DFT results

tetragonal NaI<sub>3</sub> (space group I4/mmm); PBE+D3(BJ) (remark: doubtful); average DOS within approximately ±0.2 eV of the Fermi level: 0.272 states/eV per atom
tetragonal ordered Ta<sub>0.5</sub>Nb<sub>0.5</sub>Ru (space group P4/mmm), (001) in-plane biaxial strain of -1.2%; PBE; average DOS within approximately ±0.2 eV of the Fermi level: 0.863 states/eV per atom; strain-induced change in total energy: 4.147 meV/atom; avg. in-plane stress (+ = tension): -3.707 GPa
WHfSe2Te2 (space group P-6m2); r2SCAN+rVV10; average DOS within approximately ±0.2 eV of the Fermi level: 0.267 states/eV per atom
rhombohedral In<sub>4</sub>NPAs<sub>2</sub> (space group R3m), under uniaxial strain of -4.5% in the [0001] direction; PBE; average DOS within approximately ±0.2 eV of the Fermi level: 0.080 states/eV per atom; strain-induced change in total energy: 15.76 meV/atom; applied uniaxial stress (σ > 0 for tension): -4.321 GPa